Computed values

At the r²SCAN+U level, Fe4Ti2O9 (C2/c, No. 15) shows a formation energy of -2.29 eV per atom.
At the r²SCAN level, the (100) surface of RbB6 (Pm-3m) shows a work function of 1.52 eV.
According to r²SCAN, ilmenite-type MgSnO3 (R-3, No. 148) has a shear modulus of 85 GPa and a Young's modulus of 216 GPa.
At the r²SCAN level, orthorhombic FeSi2 shows an electronic permittivity by r2SCAN of 21.00. In experiments on FeSi2 (Cmce), the electronic permittivity is 27.6 (298 K).
At the HSEsol level, In2TeS2 (I4_1md, No. 109) shows a calculated least direct gap of 2.51 eV, a density of 4.50 g/cm³ and an energy above competing phases of 22 meV/atom.
At the r²SCAN+rVV10 level, La4Pt3Si (Pmm2, No. 25) shows a density of 9.59 g/cm³, an energy above competing phases of 26 meV/atom, a cohesive energy of 6.12 eV/atom and a states at Fermi level of 0.65 per eV per atom.
According to r²SCAN+U, a neutral Cr vacancy defect (Vac_Cr) in TbCrTeO6 (P-31c, No. 163) (remark: 4f moments left out) has a change of the net moment by a vacancy of 2 μB.
At the HSE06, as a correction to r²SCAN+rVV10 level, a (01-12)-oriented surface of ilmenite CdTiO3 (against: CdTe) shows an ionisation energy by HSE06 of 7.32 eV and an electron affinity by HSE06 of 2.68 eV.
According to r²SCAN, NiRh4Ge2 (Pnma, No. 62) has a density of 10.86 g/cm³, an energy above competing phases of 71 meV/atom, a cohesive energy of 5.21 eV/atom and a states at Fermi level of 0.93 per eV per atom.
According to r²SCAN+rVV10, Ag2Te2S (C2/m, No. 12) has an elongation of the equilibrium shape of 1.14, a flatness of the equilibrium shape of 1.02, a share of the equilibrium shape on its main form of face of 38 %, a mean surface energy of the equilibrium shape of 0.357 J/m², a formation energy of a 5 nm particle of 0.083 eV per atom and a sphericity of the equilibrium shape of 0.92.
At the r²SCAN level, MnMo17N36 (Cm) shows a net magnetic moment of 0.02 μB per atom.
According to r²SCAN, Y15RuAu16 (Fm-3m, No. 225) has a volume of 22.6 Å³ per atom.